Calculated properties

crystal, space group, case, method, E_form [eV]
ScNi2P2, I4/mmm, "neutral Ni-on-Sc antisite, 25-atom cell, from the pure elements", r2SCAN, 3.6